First-principles data

HSE06-D3(BJ)//r²SCAN+rVV10 run on α-cristobalite SiO2(101) with 4.9 single silanols per nm², reaction O-AlH2(NMe3)* + NH3 → O-AlH(NH2)(NMe3)* + H2 (co-reactant's ligand exchange; following O-H* + AlH3(NMe3) → O-AlH2(NMe3)* + H2; the grafted Al is bonded to one O of the surface), 1.63 nm² cell finished: lowest unoccupied level of the slab (after the step, with any gaseous product gone, relative to vacuum) = -0.72 eV
r2SCAN run on 4H-SiC [P63mc], Si on C's site next to interstitial N, 4H polytype, charge +1, C1 symmetry, local vibrational mode: the highest of 5 finished: share of the mode's kinetic energy (on the defect's N) = 0.79, share of the mode's kinetic energy (on a Si 1.69 Å from the defect's N, the higher in share of 2 such) = 0.06, share of the mode's kinetic energy (on the defect's Si) = 0.05, share of the mode's kinetic energy (on a Si 1.69 Å from the defect's N, the lower in share of 2 such) = 0.04, angle of the motion from the c axis (for the defect's N) = 81 degrees
ωB97X-D3(BJ) run on entrance-channel complex of the gas-phase ScBr3 + GeH4 → ScHBr2 + GeH3Br exchange reaction, singlet finished: Sc-Br distance (bond that the reaction breaks) = 2.43 Å, Sc-Br Mayer bond order (bond that the reaction breaks) = 1.06, Ge-H distance (bond that the reaction breaks) = 1.57 Å, Ge-H Mayer bond order (bond that the reaction breaks) = 0.70, Sc-H distance (bond that the reaction forms) = 2.08 Å, Sc-H Mayer bond order (bond that the reaction forms) = 0.25
r²SCAN molecular dynamics run on boron nitride, struck N lattice atom, hexagonal BN structure, bonded to 3 B, 192-atom cell at 0 K, at r2SCAN+rVV10's lattice, kicked along [0.76 -1 0.24 -0.22], 24° from pointing at a bonded neighbour, on a line that passes 0.6 Å from the B atom 1.3 Å ahead, one trajectory after a recoil of 32.6 eV finished: kinetic energy of the struck atom (at 26.29 fs) = 3.86 eV, kinetic energy of the struck atom (at 38.71 fs) = 2.40 eV, kinetic energy of the struck atom (at 57.81 fs) = 0.17 eV, kinetic energy of the struck atom (at 88.84 fs) = 0.48 eV, kinetic energy of the struck atom (at 131.97 fs) = 0.30 eV, kinetic energy of the struck atom (at 196.59 fs) = 0.04 eV
LAK on r²SCAN geometries run on amorphous 1:3:6 indium-gallium-zinc oxide, H atom (neighbours Zn at 1.58 Å (which has 3 O), In at 2.23 Å (5 O); nearest O at 2.47 and 2.54 Å) at interstitial H (charge -1; as H on metal; nearest metals Zn at 1.6 Å, In at 2.2 Å, Zn at 2.6 Å, Ga at 2.7 Å and Ga at 3.1 Å) (remark: such values missed their lab check, which had only other elements; a learned potential made the glass; usually not the lowest form at this charge; includes a lasting rearrangement of the glass) finished: quadrupole coupling C_Q of ²H = 0.079 MHz, field-gradient asymmetry η = 0.10
rev-vdW-DF2 run on outward migration of nitrogen at the Al/Rh-terminated (110) surface of RhAl, the most weakly bound atom of an adsorbed layer of 5.3 N atoms/nm² (4 per cell), with the others left on the surface, from its most stable site up to 2.15 Å deep to that on the surface (remark: not checked against measurements; the highest saddle may be that of a move along the surface; not the effective barrier, as the route passes a lower minimum that would trap the atom) finished: energy of the saddle point relative to the starting site (without zero-point energy) = 0.55 eV
HSE06 run on CuAu-I ordered In0.5Ga0.5As [P-4m2], vacancy–zinc defect pair (V_{As}–Zn_{Ga}), an ordered alloy, in its lowest form at each charge (remark: not checked against measurements) finished: relaxation volume (charge 0) = -11.1 Å³, slope of the formation energy with tensile biaxial strain in the (001) plane (charge 0) = 79 meV/%, slope of the formation energy with tensile strain under uniaxial stress along [100] of the tetragonal cell (charge 0, minimum over orientations) = -28 meV/%, slope of the formation energy with tensile strain under uniaxial stress along [100] of the tetragonal cell (charge 0, maximum over orientations) = 105 meV/%
finite-field PBEsol run on β-Si3N4(0001) with 6.0 NH2 and 6.0 NH per nm², those unreacted N-H bonds that were held in place (21 per cell) around the step N-H* + Si(nPr)(OMe)3 → N-Si(nPr)(OMe)2* + MeOH, 1.5 nm² cell (remark: not checked against measurements; the product may have lower forms; each bond is taken as a local mode) finished: summed infrared intensity of their stretches (after the step, field normal to the surface) = 214 km/mol
r²SCAN+rVV10 run on single magnesium adatom at the B-type step edge, with its triangular microfacet, on palladium (111) (remark: this method missed its lab check on barriers; the slab's magnetism may be an artefact) finished: hopping barrier on the upper terrace = 0.099 eV, hopping barrier along the step's foot = 0.255 eV, barrier for descending the step by a hop, from its upper edge = 0.613 eV, Ehrlich-Schwoebel barrier by a hop (descent saddle less terrace saddle) = 0.607 eV, barrier for descending the step by exchange, from its upper edge = 0.313 eV, Ehrlich-Schwoebel barrier by exchange (descent saddle less terrace saddle) = 0.307 eV
HSE06 ΔSCF run on non-crystalline SiO2 layer over a non-crystalline InGaZnO4 underlayer, O atom (bonded to 2 O at 1.40 to 1.41 Å with an angle of 107°; bonded to the added O; 6.2 Å into the amorphous InGaZnO4 from the other interface) at interstitial O (charge +2; 6.2 Å into the amorphous InGaZnO4 from the interface) in a stack (remark: atoms' shifts narrowly missed their lab check; one small model of the interface; includes a wider rearrangement of the stack; an unsure alignment; atoms move off their sites) finished: core-level O 1s binding-energy shift (relative to the same atom without the defect) = 5.67 eV
DD-PBE0 on HSE06 geometries run on diamond-cubic germanium [Fd-3m], substitutional chromium impurity, at the measured lattice, charge -1, spin 3/2, about C3v symmetry, nucleus: Ge with 4 Ge at 2.45 to 2.46 Å, 3.97 Å from the atom with the most spin, mean of 6 alike (remark: may be spin-contaminated; sensitive to the k-mesh; the isotropic part lacks core polarization) finished: isotropic ⁷³Ge hyperfine coupling a = -2.89 MHz, axial ⁷³Ge hyperfine coupling b (A∥ = a + 2b) = 0.22 MHz
r²SCAN-D4/SMD//B3LYP-D4 run on Ge-Ge bond oxidation by aqueous H2SO5 in wet etching of germanium (modeled as a GeH2(OH)-GeH3 cluster), 3 further explicit waters, etchant at 1 mol/L, its parts already together, multistep oxidation (remark: this method missed its lab check; B3LYP-D4 and ωB97M-V disagree, so the saddle may be misplaced; ωB97M-V's barriers for Ge and SiGe are far above those from measured etch rates) finished: Gibbs energy barrier at 25 °C (largest rise from the reactants or any minimum reached first) = 59.1 kJ/mol, log10 of the Eyring rate per bond in s⁻¹ (25 °C, 1 mol/L of preassociated etchant) = 2.4
rev-vdW-DF2 run on reaction MoCp(CO)2(NO)* + O* → MoCp(CO)(NO)* + CO2* on Mo(110) precovered with 4.6 O per nm², 1.75 nm² cell (remark: this method missed its lab check on clean surfaces' barriers; the barrier may be too high, as the path starts above the reactants' lowest state) finished: activation barrier from the separately adsorbed reactants = 3.13 eV
HSE06 on r²SCAN geometries run on amorphous 3:2:1 indium-gallium-zinc oxide, O atom (bonded to 2 In and 1 Ga; 3.42 Å from the defect) at interstitial H (charge -1; as a hydroxyl; nearest metals Ga at 2.4 Å, In at 2.8 Å, In at 3.0 Å, In at 3.2 Å and Ga at 3.2 Å) (remark: such values missed their lab check; a learned potential made the glass; it may ionize in a larger cell; metals trap two of the electrons, and in HSE06 such forms are almost never as stable as charge +1; includes a lasting rearrangement of the glass) finished: quadrupole coupling C_Q of ¹⁷O = 3.61 MHz
r²SCAN ΔSCF on r²SCAN+rVV10 geometries run on Ru(0001), with a quarter layer of O in hcp hollows (2×2), surface Ru atom (bonded to O and 9 Ru, and to Ru of the adsorbate; 1.1 Å below the adsorbate-free surface's top heavy atom; one of 2 alike) beside intact adsorbed (benzene)(1,3-cyclohexadiene)ruthenium, coverage 0.99 per nm² (remark: its lab check passed, but had no case like this; partly dissociated, with a bond stretched by over 18%; at best metastable, as a reacted form is lower) finished: core-level Ru 3d5/2 binding energy (from the Fermi level, calibrated to one measured line) = 280.06 eV, core-level Ru 3d5/2 binding-energy shift (relative to the substrate's own line) = 0.06 eV, initial-state part of the Ru 3d5/2 shift (relative to the substrate's own line) = 0.12 eV, final-state (screening) part of the Ru 3d5/2 shift (relative to the substrate's own line) = -0.06 eV
r²SCAN molecular dynamics run on bare bixbyite In2O3(111), recoil ejection of In from the surface, kick along the outward normal to the In atom, which has 5 In-O bonds to the surface and lies 0.87 Å below the highest atom, 1.78 nm² cell at 0 K, one trajectory after a recoil of 15.89 eV finished: force pulling the In back (at 90.52 fs) = 1.57 eV/Å, force pulling the In back (at 108.52 fs) = 1.16 eV/Å, force pulling the In back (at 126.52 fs) = 0.88 eV/Å, force pulling the In back (at 147.52 fs) = 0.68 eV/Å, force pulling the In back (at 168.52 fs) = 0.54 eV/Å
HSE06 ΔSCF on r²SCAN+rVV10 geometries run on bare monoclinic HfO2(-111), surface Hf atom (bonded to 6 O, and to N of the adsorbate; 0.8 Å below the adsorbate-free surface's top heavy atom) beside the adsorbed product of the step SiH(NMe2)3 → SiH(NMe2)2* + NMe2*, coverage 0.76 per nm² (remark: its lab check passed, but had no case like this; its calibration, in a metal, may not carry over; the product may have lower forms; less sure for a transition metal in a compound) finished: core-level Hf 4f7/2 binding energy (from the vacuum level of the adsorbate-free surface, calibrated to one measured line) = 21.33 eV
RPBE ΔSCF on r²SCAN+rVV10 geometries run on bare Cu(100), surface Cu atom (bonded to 8 Cu, and to Si of the adsorbate; level with the adsorbate-free surface's top heavy atom) beside reacted SiHCl3 (split into Cl2HSi (on Cu) and Cl (on Cu)), coverage 0.99 per nm² (remark: its lab check passed, but had no case like this; other products may be lower) finished: core-level Cu 2p3/2 binding energy (from the Fermi level, calibrated to one measured line) = 932.89 eV, core-level Cu 2p3/2 binding-energy shift (relative to the substrate's own line) = 0.08 eV
G0W0@ωB97X-D3(BJ)//ωB97X-D3(BJ) run on gaseous Rh(acac)(CO), name: (acetylacetonato)(carbonyl)rhodium (remark: not checked against measurements) finished: binding energy of occupied level 25 (counted from the highest, with levels of like energy grouped) = 34.3 eV
HSE06 run on zinc-blende gallium phosphide [F-43m], tin on the phosphorus site, charge 0, spin 1/2, about C1 symmetry, nucleus: P with 4 Ga at 2.36 to 2.38 Å, 3.82 Å from the atom with the most spin (remark: the isotropic part lacks core polarization) finished: principal ³¹P hyperfine value (smallest in size) = 27.4 MHz, principal ³¹P hyperfine value (middle in size) = 28.8 MHz, principal ³¹P hyperfine value (largest in size) = 89.0 MHz
r²SCAN+rVV10 run on fluorinated ZnO(10-10) in the wurtzite structure, 11.9×10¹⁴ F/cm², ligand transfer F* + CH3COCl → Cl* + CH3COF, which hands Cl to a top Zn atom (originally bonded to 4 F and 1 O), 1.34 nm² cell (remark: the surface is metastable, as it has a lower form) finished: Bader charge of the reacting Zn atom at the transition state = 1.43 e, Bader charge of the reacting F atom at the transition state = -0.78 e, Bader charge of the reacting C atom at the transition state = 1.27 e, Bader charge of the reacting Cl atom at the transition state = -0.56 e
ωB97M-V//ωB97X-D3(BJ) run on gas-phase dissociation Sb(SiMe3)Cl2⁻ → Sb(SiMe3)Cl + Cl⁻ (remark: not checked against measurements) finished: dissociation energy at 0 K = 1.54 eV
r²SCAN on r²SCAN+rVV10 geometries run on bare TiN(100), adsorbed product of the step Sn(NMe2)4 → Sn(NMe2)3* + NMe2*, coverage 0.86 per nm² (remark: the product may have lower forms) finished: work function with the adsorbate = 2.77 eV
ωB97M-V//r²SCAN+rVV10 run on SiMe4 adsorbed on GaN(0001), with OH on three in four of the top Ga atoms and H2O on the rest, coverage 0.95 per nm², intact (remark: not checked against measurements; the slab has an unscreened polarization field; the surface is metastable, as it has a lower form) finished: adsorption energy (negative if bound) = -0.39 eV